Task: estimate the DFT (r2SCAN) result for neutral antisite silicon on the vanadium sublattice in V2CSi (No. 194) (cell size N_atoms = 32).
Answer: electronic DOS in a window of about ±0.4 eV centered on the Fermi energy 0.559 states/eV per atom

Q: What does DFT (PBEsol) give for the magnesium iridium phosphide MgIrP (No. 62)?
A: The electronic DOS in a window of about ±0.4 eV centered on the Fermi energy is 0.326 states/eV per atom.

Task: estimate the DFT (PBEsol) result for a ruthenium substitutional on rhodium in rhodium phosphide RhP3 (No. 204) (substituted fraction x = 1/8).
Answer: electronic DOS in a window of about ±0.4 eV centered on the Fermi energy 0.120 states/eV per atom

Q: What does BEEF-vdW give for intermetallic Hf3Ag (No. 223)?
A: The electronic DOS in a window of about ±0.4 eV centered on the Fermi energy is 1.122 states/eV per atom.

Q: What does SOGGA give for a neutral Mg vacancy in Mg2InN (R-3m) (28-atom cell) (remark: doubtful)?
A: The electronic DOS in a window of about ±0.4 eV centered on the Fermi energy is 0.257 states/eV per atom.

Q: What does hybrid DFT (HSE06) give for a neutral missing tantalum atom in intermetallic Ta4WRu3 (No. 139) (cell size N_atoms = 32)?
A: The electronic DOS in a window of about ±0.4 eV centered on the Fermi energy is 0.353 states/eV per atom.

Q: What does r2SCAN+SOC give for a neutral Bi vacancy in HfTiBi (Pnma) (24-atom cell)?
A: The electronic DOS in a window of about ±0.4 eV centered on the Fermi energy is 0.841 states/eV per atom.

Q: What does DFT (r2SCAN) give for a tin substitutional on magnesium in intermetallic Mg2In9Ga (No. 123) (substituted fraction x = 1/4)?
A: The electronic DOS in a window of about ±0.4 eV centered on the Fermi energy is 0.403 states/eV per atom.

Q: What does DFT (PBEsol) give for the platinum gallium germanide Pt6Ga8Ge (No. 148)?
A: The electronic DOS in a window of about ±0.4 eV centered on the Fermi energy is 0.212 states/eV per atom.

Task: estimate the r2SCAN+SOC result for neutral nitrogen in an interstitial position in intermetallic Ba6RhPd2Au (No. 146) (cell size N_atoms = 30).
Answer: electronic DOS in a window of about ±0.4 eV centered on the Fermi energy 0.554 states/eV per atom

Task: estimate the DFT (PBEsol) result for neutral antisite rhodium on the tin sublattice in LaRhNiSnSb (No. 129) (cell size N_atoms = 30).
Answer: electronic DOS in a window of about ±0.4 eV centered on the Fermi energy 0.709 states/eV per atom

Q: What does r2SCAN+SOC give for MgSc2Pd4Sn (R-3m)?
A: The electronic DOS in a window of about ±0.4 eV centered on the Fermi energy is 0.430 states/eV per atom.

Task: estimate the DFT (PBEsol) result for the lanthanum palladium ruthenium germanide La2Pd3RuGe4 (No. 115).
Answer: electronic DOS in a window of about ±0.4 eV centered on the Fermi energy 0.506 states/eV per atom

Task: estimate the MS1 result for a carbon substitutional on nitrogen (next to 1 Nb, 3 Ta and 2 V) in tantalum niobium vanadium nitride Ta2NbVN4 (No. 25) (substituted fraction x = 1/16).
Answer: electronic DOS in a window of about ±0.4 eV centered on the Fermi energy 0.251 states/eV per atom

Task: estimate the DFT (PBEsol) result for a bismuth substitutional on manganese in Cu3Au-type MnPt3 (substituted fraction x = 1/8) (remark: doubtful).
Answer: electronic DOS in a window of about ±0.4 eV centered on the Fermi energy 0.753 states/eV per atom

Q: What does DFT (r2SCAN) give for a carbon substitutional on nitrogen (next to 1 Hf and 5 Zr) in hafnium zirconium nitride HfZr3N4 (No. 12) (6.25% C doping)?
A: The electronic DOS in a window of about ±0.4 eV centered on the Fermi energy is 0.316 states/eV per atom.